Computed values

Within r²SCAN, a neutral Zn vacancy defect in Y3Au4Zn2 [Amm2] (Zn-rich) is found to have a defect formation enthalpy ΔHf of 1.36 eV. A neutral O vacancy in NaCu5V2O12 [Pn-3] (O-rich) was studied in r²SCAN, where its defect formation enthalpy ΔHf equals 0.68 eV. Within r²SCAN, a neutral Al vacancy in PaAlC2 [P3m1] (Al-rich) is found to have a defect formation enthalpy ΔHf of 3.33 eV. A neutral Se vacancy defect in LiScSe2 [R-3m] (Se-rich) was studied in r²SCAN, where its defect formation enthalpy ΔHf equals 4.18 eV.